Calculated properties

## bixbyite-phase In₂O₃(111) after hydroxylation, with 3.4 OH/nm² in bridging positions, surface In atom (bonded to 4 O, and to 2 F of the adsorbate; 1.7 Å below the adsorbate-free surface's top heavy atom) beside reacted MoF6 (split into F5MoO (with O from the slab, on In) and F (on In)), coverage 0.56 × 10¹⁴ cm⁻²
HSE06 ΔSCF on r2SCAN+rVV10 geometries results
remark: its lab check passed, but had no case like this; other products may be lower
In 3d5/2 BE shift from the substrate signal: 0.73 eV